crystal & symmetry & case & functional & remark & result \\
\hline
indium(III) phosphide & F$\bar{4}$3m & (110) cleavage with H occupying interstitial sites on the fracture plane, areal density of H 2.03 per nm² (1 every 2 planar primitive cells), neutral cell, cut across a 2.09 Å interlayer gap, mixed In/P termination on each face & DFT-r2SCAN & - & largest atomic magnetic moment (at a rigid opening of 0.25 Å) 0.22 μB; largest atomic magnetic moment (at a rigid opening of 0.45 Å) 0.22 μB; largest atomic magnetic moment (at a rigid opening of 0.61 Å) 0.22 μB; largest atomic magnetic moment (at a rigid opening of 0.65 Å) 0.22 μB; largest atomic magnetic moment (at a rigid opening of 0.9 Å) 0.21 μB; largest atomic magnetic moment (at a rigid opening of 1.4 Å) 0.19 μB \\
initially unpassivated silver (111) surface with bromine adsorbed to an areal density of 10.4 atoms/nm² & - & simulation cell with a 0.86 nm² cross-section parallel to the surface & r2SCAN+rVV10 & a rebuilt layer, which a real surface needn't reach; from a provisional projection & mean ICOHP of the intact back bonds to Ag before the modification (surface Ag bonded to 2 Br of the added atoms) -0.62 eV; mean ICOHP of the intact back bonds to Ag after the modification (surface Ag bonded to 2 Br of the added atoms) -0.57 eV \\
pristine Ir(111) & - & ordered monolayer of the carboxylic acid C8H8O2 (R-COOH → RCOO* + ½ H2, R = benzyl), 5.24 molecules/nm², 2 per cell & rev-vdW-DF2 & this kind of calculation missed its lab check; such tilts were far too large & mean tilt of the tails from the surface normal 37.5 degrees \\
As on Si's site near the interface of SiO2 on Si(001) (model 3) & - & a-SiO$_2$ side, 1.6 Å from interface 2, site with 4 O nearest neighbors & HISS & one site in one model; shallow levels aren't counted & stable charge with the Fermi level at the VBM of Si 1 e; stable charge with the Fermi level at the CBM of Si -1 e \\
S on C's site with added H near the interface of SiO2 on 4H-SiC(11-20) & - & 2.2 Å into the 4H-SiC from interface 1 & DFT-r2SCAN & one site in one model; not checked against measurements & binding energy (positive if bound) relative to interstitial H 6.8 Å into the 4H-SiC (Fermi level at the VBM of 4H-SiC) 1.45 eV; binding energy (positive if bound) relative to interstitial H 6.8 Å into the 4H-SiC (Fermi level at mid-gap of 4H-SiC) 2.54 eV; binding energy (positive if bound) relative to interstitial H 6.8 Å into the 4H-SiC (Fermi level at the CBM of 4H-SiC) 0.46 eV \\
Al$_2$O$_3$ film on the As-terminated In$_{0.5}$Ga$_{0.5}$As(001) substrate & - & As atom (bonded to 1 Ga at 2.45 Å, 1 Al at 2.66 Å and 1 In at 2.67 Å; 1.6 Å from the defect's centre; 0.7 Å into the In0.5Ga0.5As from the interface) at an As dangling bond (backed by one Al, one Ga and one In) with added F (charge -1; spin moment 1 μB; 0.3 Å into the In0.5Ga0.5As from the interface) in a stack & r2SCAN ΔSCF on HSE06 geometries & atoms' shifts narrowly missed their lab check; one small model of the interface; the alloy is an ordered stand-in; the mean of any spin-split line; the passivant doesn't stay bonded at the defect; the defect has rebonded away from its first site & core-level As 3d binding-energy shift (relative to the same atom without the defect) -1.52 eV \\
H-terminated Ge(111) (one H per surface Ge atom) & - & etch step F2(g) → F (on a further Ge) + F (on a further Ge), with the surface's Ge-H parted, and Ge-H and H-F formed (the first reaction of F2 near the Ge-Ge back bond of (*Ge)GeF3; once the site has reacted with 2 HF), computational cell spanning 1.25 nm² in the surface plane & HSE06-D3(BJ)//r2SCAN+rVV10 & not checked against measurements & adsorption energy before reaction (negative if bound) -0.04 eV; reaction energy (from the separated reactants to the product) -4.65 eV \\
monoclinic hafnia & - & S–vacancy defect pair (S$_{O}$–Va$_{O}$), O sites with 3 Hf ligands, mean bond length 2.08 Å, and 3 Hf ligands, mean bond length 2.08 Å, net spin moment 0 μB when the charge is 0 and 1 μB when it is -1, metastable geometry at charge 0 & DFT-r2SCAN & one charge is never the lowest (negative U) & mass-weighted displacement ΔQ between the charge states (0/-1) 2.75 amu^½ Å; largest displacement of an atom between the charge states (0/-1) 0.15 Å \\
rock-salt magnesia & - & Li substituting for Mg (Li$_{Mg}$), charge +1, spin 1, about Cs symmetry, nucleus: O with 5 Mg at 2.07 to 2.15 Å and 1 Li at 2.15 Å, 2.94 Å from the atom with the most spin & DFT-HSE06 & HSE06, which gave the structure, may spread the hole too far & principal ¹⁷O hyperfine value (smallest in size) 4.41 MHz; principal ¹⁷O hyperfine value (middle in size) 8.04 MHz; principal ¹⁷O hyperfine value (largest in size) -39.0 MHz; core-polarization part of the isotropic ¹⁷O hyperfine coupling 14.2 MHz \\
polar orthorhombic (Pca21) ZrO2 with uncompensated vacancies on 3.12% of the O sites & - & (111) film at 0% biaxial strain, Zr32O62 cell, uniform polarization reversal with the polar and spacer layers swapping roles & r2SCAN+rVV10 & - & volume per cation site (at the transition state) 33.83 Å³; theoretical band gap (at the transition state) 1.35 eV \\
amorphous In-Ga-Zn-O (In:Ga:Zn = 3:1:2) & - & O atom (neighbours Zn at 2.04 Å (which has 5 O), In at 2.06 Å (6 O), In at 2.13 Å (6 O), Ga at 2.25 Å (5 O)), quenched, defect-free, sample ID 7, 1 eV broadening applied, energy calibrant: measured ZnO peak & r2SCAN with a full core hole & such values missed their lab check; a learned potential made the glass & onset of the O K-edge absorption (where the cross-section reaches 0.25 Mb) 531.18 eV; centroid of the O K-edge absorption (over 528 to 548 eV) 538.59 eV; peak energy of the O K-edge absorption (1st of 4 peaks) 532.4 eV; peak energy of the O K-edge absorption (2nd of 4 peaks) 534.6 eV; peak energy of the O K-edge absorption (3rd of 4 peaks) 537.8 eV; peak energy of the O K-edge absorption (4th of 4 peaks) 541.0 eV \\
α-cristobalite SiO$_2$(101) slab bearing 4.9 single silanols (≡Si-OH) per square nanometer of surface & - & band of the antisymmetric deformation of CH3 bonded to O (6 modes per cell) at the reacting site before the step O-Hf(OMe)3* + H2O → O-Hf(OH)(OMe)2* + MeOH (earlier: Hf(OMe)4 monomer binds at O-H and loses OMe as MeOH), cell covering 1.6 square nanometres & r2SCAN+rVV10 & not checked against measurements & infrared intensity (per cell, field normal to the surface) 9.9 km/mol \\
bare rutile SnO2(110) & - & ordered monolayer of the carboxylic acid C5H10O2 (R-COOH → RCOO* + H*, R = butyl, H* on a surface anion), 4.66 molecules per nm², 2 per cell & rev-vdW-DF2 & sensitive to the slab's thickness; not every molecule is bonded to the surface; protons moved, so the layer isn't quite the equation's product & number of gauche bonds in the tails 0 per cell; mean number of bonds to the surface 1 per molecule; mean bond length from the molecule's O to the surface's Sn 2.17 Å \\
Ge,Ti-codoped polar orthorhombic Hf$_{0.5}$Zr$_{0.5}$O$_2$ (Pca2₁) with 6.25% Ge and 6.25% Ti on the cation sites & - & σ = 0, Hf$_{14}$Zr$_{14}$Ge$_2$Ti$_2$O$_{64}$ SQS (one configuration), homogeneous P reversal through Pbcm, O anions traversing the metal planes & DFT-PBEsol & the same calculation in r2SCAN+rVV10 missed its lab check; real films switch at far lower fields & intrinsic coercive field from the path's steepest slope (forward) 16.1 MV/cm; intrinsic coercive field from the path's steepest slope (backward) 15.8 MV/cm \\
O/Ru(10$\bar{1}$0) at a coverage of 13.1 atoms/nm² & - & recoil ejection of O from the surface, T = 0 K, cell area A = 0.92 nm², outward recoil ⊥ surface, outermost O bound to 2 substrate Ru atoms & DFT-r2SCAN & this method missed its lab check on differences between elements' cohesive energies & frozen-atom removal energy (to take neutral O far away with every atom frozen) 4.79 eV \\
reaction Al(C2H5)2(acac)* → Al(C2H5)(acac)* + C2H5* on Al/Ru-terminated RuAl(110) & - & acac: acetylacetonate & rev-vdW-DF2 & this method puts whole depositions too far uphill & reaction energy (each species adsorbed separately) -0.33 eV \\
AlSb (F-43m) with Ge on 3.12% of the Sb sites (5.4×10²⁰ cm⁻³) & - & periodic array of neutral dopants, at the undoped r2SCAN+rVV10 lattice, no spin-orbit coupling & DFT-r2SCAN & not checked against measurements & Fermi level below the valence band edge (undoped host with as many holes in rigid bands) 0.174 eV; density of states at the Fermi level (undoped host with as many holes in rigid bands) 4.7e+21 per eV per cm³ \\
amorphous InZnO_x (In/Zn = 1/2) & - & In atom (bonded to 6 O; 3.38 Å from the defect) at interstitial H (charge -1; as H on metal; nearest metals Zn at 1.6 Å, Zn at 1.9 Å, In at 2.2 Å, Zn at 3.0 Å and In at 3.4 Å) & LAK on r2SCAN geometries & such values missed their lab check, which had only other elements; a learned potential made the glass; usually not the lowest form at this charge & quadrupole coupling C_Q of ¹¹⁵In -205 MHz \\
Ge dangling bond (backed by two Si and one Ge) with added OH near the interface of SiO2 on relaxed Si0.75Ge0.25(001) & - & 0.9 angstroms inside the Si$_{0.75}$Ge$_{0.25}$ from interface 1 & TASK & one site in one model; shallow levels aren't counted; a lower structure may be missing & stable charge across the gap of Si0.75Ge0.25 0.00 e \\
polar orthorhombic (Pca21) ZrO2 with Ti on 12.5% of the cation sites & - & (111) film at +2% biaxial strain, one quasi-random Zr28Ti4O64 cell, uniform polarization reversal with the polar and spacer layers swapping roles & DFT (LDA) & not checked against measurements; the polar phase is strongly distorted & energy of the reversed state relative to the start, with the dopants left in place -2.3 meV per formula unit; spontaneous polarization (half the charge switched along c) 45.3 μC/cm² \\
initial intermediate in aqueous-phase W–O bond breaking by HF$_2$⁻ in the WO$_2$(OH)–OWO$_2$OH cluster model of WO$_3$ & - & 2 further explicit waters, etchant at 1 mol/L, a path on which the metal first binds the new group; at this point: with the bond whole and a new group other than water on the metal & B3LYP-D4/C-PCM & - & W-O distance (bond to the leaving group) 1.933 Å; W-F distance (new bond) 1.933 Å; angle between the new bond and the bond to the leaving group 153 degrees \\
CdI2-type hafnium disulphide & - & Br substituting for S (Br$_{S}$) & DFT-HSE06 & - & distance from the Br atom to its nearest neighbour, Hf (charge +1) 2.79 Å; displacement of the Br atom from the lattice site (charge +1) 0.16 Å; distance from the Br atom to its nearest neighbour, Hf (charge 0) 2.80 Å; displacement of the Br atom from the lattice site (charge 0) 0.16 Å \\
WS2 & - & recoiling S atom, 2H polytype, bonded to 3 W, 150-atom cell at 0 K, at r2SCAN+rVV10's lattice, kicked about 3° off [000-1], 128° from pointing at a bonded neighbour, on a line that passes 0.2 Å from the W atom 4.7 Å ahead, one trajectory after a recoil of 9.09 eV & r2SCAN molecular dynamics & - & potential energy over the perfect crystal's (at 4.37 fs) 0.68 eV; potential energy over the perfect crystal's (at 5.95 fs) 1.14 eV; potential energy over the perfect crystal's (at 9.26 fs) 2.20 eV; potential energy over the perfect crystal's (at 12.83 fs) 3.34 eV; potential energy over the perfect crystal's (at 18.92 fs) 5.08 eV; potential energy over the perfect crystal's (at 26.47 fs) 6.74 eV \\
bare InAs(110) & - & etch step ClF3(g) → ClF2 (on 1 As and 1 In) + F (on 1 In) (ClF3 breaking its Cl-F bond), 1.57 nm² cell & HSE06-D3(BJ)//r2SCAN+rVV10 & not checked against measurements & reaction energy (from the separated reactants to the product) -3.59 eV \\